{"formula": "freestanding (-111)-oriented monoclinic ZrO2 (P21/c) thin film with a thickness of 8 cation layers", "case": "adsorbate density 4 H2O/44 Å² on each face", "xc": "one-shot HSE06 on r²SCAN+rVV10 orbitals and geometries", "remark": "the same calculation in r2SCAN+rVV10 missed its lab check", "γ_surf (mean of both faces, relative to the crystal and free H2O at 0 K) [J/m²]": -0.30, "reaction energy per H2O taken up by the bare film (negative if exothermic) [eV]": -0.929}
{"formula": "a free-standing (110) film of 6 cation layers cut from monoclinic (P21/c) Hf0.5Zr0.5O2", "case": "Hf and Zr in alternate planes, bare", "xc": "r²SCAN+rVV10", "remark": "not checked against measurements", "γ_surf (mean of both faces) [J/m²]": 1.79, "relative energy with the bulk monoclinic (P21/c) phase set to zero [meV per cation]": 711.9, "bulk energy of the parent phase with respect to monoclinic P21/c bulk [meV per cation]": 0.4, "unsigned vacuum potential jump ΔV_vac between opposite faces [eV]": 0.01}
{"formula": "freestanding (110)-oriented monoclinic HfO2 (P21/c) thin film with a thickness of 10 cation layers", "case": "clean surface", "xc": "r²SCAN+rVV10", "remark": "not checked against measurements", "γ_surf (mean of both faces) [J/m²]": 1.90, "relative energy with the bulk monoclinic (P21/c) phase set to zero [meV per cation]": 450.1, "unsigned vacuum potential jump ΔV_vac between opposite faces [eV]": 0.00}